Calculations on a N substitutional on O (NO) in monoclinic dicesium uranyl tetrachloride (Cs2UO2Cl4) (C2/m, monoclinic) (25% N substitution) with DFT-r2SCAN yield a M_tot per cell of 1 μB. With DFT (LDA), we obtain for a N substitutional on O (NO) (next to 2 Sb and 1 Sc) in monoclinic ScSbO4 (C2/c, monoclinic) (1-in-16 replacement) a M_tot per cell of 1 μB and a largest local spin magnetic moment μ_spin of 0.500 μB. With r²SCAN+rVV10, we obtain for a neutral Cu interstitial (Cu_i) in monoclinic BaCuCoF6 (C2, monoclinic) (supercell of 27 atoms) a M_tot per cell of 11 μB and a largest local spin magnetic moment μ_spin of 2.690 μB. With PBEsol+D3(BJ), we obtain for a neutral Al interstitial (Al_i) in monoclinic Al8PAs5Sb2 (Pm, monoclinic) (supercell of 48 atoms) (remark: doubtful) a M_tot per cell of 0.048 μB and a largest local spin magnetic moment μ_spin of 0.001 μB. Calculations on Mg substituting for Si (site 2 of 2) in SiO2 (P-1) (1 in 12) with TASK yield a M_tot per cell of 2.002 μB and a largest local spin magnetic moment μ_spin of 0.467 μB. Calculations on a Ge substitutional on P (GeP) (6-fold site) in orthorhombic CsRbAuP (Amm2, orthorhombic) (1-in-8 replacement) with AK13 yield a M_tot per cell of 1 μB and a largest local spin magnetic moment μ_spin of 0.254 μB. With DFT (LDA), we obtain for a neutral missing Ti atom (VTi) (site 1 of 2) in orthorhombic ZrTi2GeO8 (Cmm2, orthorhombic) (supercell of 48 atoms) a M_tot per cell of 0.000 μB and a largest local spin magnetic moment μ_spin of 0.000 μB. With DFT-PBEsol, we obtain for a Mg substitutional on P (MgP) (site 2 of 5) in monoclinic beryllium diphosphide (BeP2) (C2/c, monoclinic) (1-in-32 replacement) (remark: doubtful) a M_tot per cell of 0.333 μB and a largest local spin magnetic moment μ_spin of 0.020 μB. Calculations on neutral F at an interstitial site (F_i) in trigonal CsZnInCl6 (P312, trigonal) (supercell of 27 atoms) with DFT-PBEsol yield a M_tot per cell of 1 μB and a largest local spin magnetic moment μ_spin of 0.543 μB. Calculations on a P substitutional on S (PS) (2-fold site) in monoclinic PtGeS2Se (C2/m, monoclinic) (12.5% P substitution) with rVV10 yield a M_tot per cell of 1 μB and a largest local spin magnetic moment μ_spin of 0.411 μB. Calculations on an In substitutional on Ca (InCa) (11-fold site) in orthorhombic Ca3SiO (Imma, orthorhombic) (1-in-18 replacement) with DFT-PBEsol (remark: doubtful) yield a M_tot per cell of 0.386 μB and a largest local spin magnetic moment μ_spin of 0.046 μB. With DFT-PBEsol, we obtain for Cl substituting for O in SrHOBr (P63mc) (1 in 8) a M_tot per cell of 1 μB. With DFT-r2SCAN, we obtain for an Au substitutional on Si (AuSi) in orthorhombic magnesium silicon nitride (25% Au substitution) (remark: doubtful: the moment doesn't fit the electron count, so bands are partly filled on this k-mesh) a M_tot per cell of 0.520 μB and a largest local spin magnetic moment μ_spin of 0.117 μB. Calculations on a Sb substitutional on Mo (SbMo) (site 1 of 3) in monoclinic WMo3SSe7 (Pm, monoclinic) (1-in-12 replacement) with DFT-PBEsol (remark: doubtful) yield a M_tot per cell of 0.000 μB and a largest local spin magnetic moment μ_spin of 0.000 μB. Calculations on an Ir substitutional on Sb (IrSb) in orthorhombic Y3SbO7 (Cmcm, orthorhombic) (1-in-4 replacement) with r²SCAN+D3(BJ) yield a M_tot per cell of 2 μB and a largest local spin magnetic moment μ_spin of 1.037 μB. With DFT-r2SCAN, we obtain for an Ag substitutional on Cd (AgCd) (site 1 of 2) in rhombohedral Mg2BeCdS4 (R3m, rhombohedral) (1-in-6 replacement) (remark: doubtful: the moment doesn't fit the electron count, so bands are partly filled on this k-mesh) a M_tot per cell of 0.535 μB and a largest local spin magnetic moment μ_spin of 0.102 μB. With DFT-PBEsol, we obtain for a neutral N vacancy (site 4 of 4) in Y2InAlN4 (Pm) (32-atom cell) (remark: doubtful: the moment doesn't fit the electron count, so bands are partly filled on this k-mesh) a M_tot per cell of 0.784 μB and a largest local spin magnetic moment μ_spin of 0.091 μB. With PBEsol+D3(BJ), we obtain for a neutral missing Ga atom (VGa) (site 4 of 4) in orthorhombic Ga4Se3S (Pmn2_1, orthorhombic) (supercell of 32 atoms) (remark: doubtful) a M_tot per cell of 0.000 μB and a largest local spin magnetic moment μ_spin of 0.000 μB. Calculations on a Mo substitutional on Bi (MoBi) in monoclinic Ca2AlBiO6 (P2_1/c, monoclinic) (1-in-4 replacement) with DFT-PBEsol (remark: doubtful) yield a M_tot per cell of 0.181 μB and a largest local spin magnetic moment μ_spin of 0.012 μB. With DFT-r2SCAN, we obtain for P substituting for Cu in spinel GeCu2O4 (I41/amd) (1 in 8) (remark: doubtful: the moment doesn't fit the electron count, so bands are partly filled on this k-mesh) a M_tot per cell of 0.608 μB and a largest local spin magnetic moment μ_spin of 0.607 μB. Calculations on an Ag substitutional on Ca (AgCa) in monoclinic monocalcium aluminate (CaAl2O4) (P2_1/m, monoclinic) (1-in-4 replacement) with EV93 yield a M_tot per cell of 0.999 μB and a largest local spin magnetic moment μ_spin of 0.399 μB. With DFT-PBEsol, we obtain for a neutral missing Al atom (VAl) (site 1 of 2) in rhombohedral ZnAl2SnO6 (R3, rhombohedral) (supercell of 40 atoms) a M_tot per cell of 3 μB and a largest local spin magnetic moment μ_spin of 0.323 μB. Calculations on neutral H at an interstitial site (H_i) in tetragonal NiTaO4 (I4_1md, tetragonal) (supercell of 36 atoms) with DFT-PBEsol yield a M_tot per cell of 7 μB and a largest local spin magnetic moment μ_spin of 1.175 μB. With r²SCAN+rVV10, we obtain for a N substitutional on S (NS) (site 2 of 3) in a sheet of HfPt2S3Se3 (1-in-9 replacement) a M_tot per cell of 1 μB and a largest local spin magnetic moment μ_spin of 0.707 μB. With DFT-PBEsol, we obtain for monoclinic Zn4In4PO9 (Cm, monoclinic) (dopants far apart) (remark: doubtful: the moment doesn't fit the electron count, so bands are partly filled on this k-mesh) a M_tot per cell of 1.717 μB and a largest local spin magnetic moment μ_spin of 0.368 μB. With mBEEF, we obtain for a Sr substitutional on Zr (SrZr) in tetragonal barium zirconate (BaZrO3) (I4/mcm, tetragonal) (1-in-8 replacement) a M_tot per cell of 2.001 μB and a largest local spin magnetic moment μ_spin of 0.206 μB. With DFT (LDA), we obtain for a neutral B interstitial (B_i) in monoclinic Ga2AlB3As6 (Cm, monoclinic) (supercell of 48 atoms) (remark: doubtful) a M_tot per cell of 0.458 μB and a largest local spin magnetic moment μ_spin of 0.045 μB. Calculations on Ga substituting for Si in a sheet of SiS2 (11.1% Ga) with mBEEF (remark: doubtful) yield a M_tot per cell of 0.500 μB and a largest local spin magnetic moment μ_spin of 0.036 μB. Calculations on a Re substitutional on Ge (ReGe) in trigonal Ge2As2Te5 (P-3m1, trigonal) (12.5% Re substitution) with r²SCAN+rVV10 (remark: doubtful: the moment doesn't fit the electron count, so bands are partly filled on this k-mesh) yield a M_tot per cell of 1.433 μB and a largest local spin magnetic moment μ_spin of 1.036 μB. With DFT-PBEsol, we obtain for a neutral Zn interstitial (Zn_i) in trigonal Mg2Zn2S3Te (P3m1, trigonal) (supercell of 32 atoms) (remark: doubtful) a M_tot per cell of 0.104 μB and a largest local spin magnetic moment μ_spin of 0.023 μB. Calculations on a Sn substitutional on Se (SnSe) in zinc-blende beryllium selenide (1-in-27 replacement) with MS1 yield a M_tot per cell of 1.998 μB and a largest local spin magnetic moment μ_spin of 0.624 μB. With DFT-r2SCAN, we obtain for a S substitutional on F (SF) in tetragonal SrCrF4 (I4/mcm, tetragonal) (1-in-16 replacement) a M_tot per cell of 15 μB and a largest local spin magnetic moment μ_spin of 3.227 μB.